{"compound": "Ba2Au2Zn", "space_group": "C2/m, no. 12", "method": "r2SCAN+SOC", "DOS within ~0.2 eV of EF [states/eV per atom]": 0.645}
{"compound": "LiSmPd2P2", "space_group": "P-3m1", "system": "on the lattice of LiSmCu2P2", "method": "DFT-PBEsol", "DOS within ~0.2 eV of EF [states/eV per atom]": 1.659, "spin polarization P close to the Fermi level [%]": 69.02, "maximum local spin moment [μB]": 5.288}